Computed values

PBEsol run on V6PtGa (Pm-3, #200) (remark: without LO-TO splitting) finished: top zone-centre optical mode = 273 cm⁻¹
r2SCAN run on SrGeNb2O8 (C2/m, #12), ε_biax = -3% in the (001) plane (remark: without LO-TO splitting) finished: top zone-centre optical mode = 916 cm⁻¹
r2SCAN+D3(BJ)-ATM run on thortveitite (Sc2Si2O7) (C2/m), +1% uniaxial strain along [001] (remark: without LO-TO splitting) finished: top zone-centre optical mode = 1162 cm⁻¹
HSE06 run on Al4Ga (I4/m, #87) (remark: without LO-TO splitting) finished: top zone-centre optical mode = 282 cm⁻¹
PET-OMat-S (machine-learned potential) run on CsCl-type IrAl, uniaxial strain ∥ [001]: -1.5% (remark: without LO-TO splitting) finished: top zone-centre optical mode = 283 cm⁻¹
PBEsol run on Rb2TlPO4 (Imm2, #44) (remark: without LO-TO splitting) finished: top zone-centre optical mode = 991 cm⁻¹
MACE-MPA-0 (machine-learned potential) run on SrAg2SiSSe3 (P1, #1) (remark: without LO-TO splitting) finished: top zone-centre optical mode = 445 cm⁻¹
PBEsol run on Pt4SiP (R-3m, #166) (remark: without LO-TO splitting) finished: top zone-centre optical mode = 354 cm⁻¹